First-principles data

crystal; space group; system; method; result
Bi₂O₂ClBr; P4mm; 2D sheet, number of layers: 1; PBEsol+D3(BJ); ionization potential (IP) 7.6 eV
GaBaGeSb₃; P2₁/m; -; PET-OMat-S (machine-learned potential); Debye temperature derived from elastic moduli 163.7 K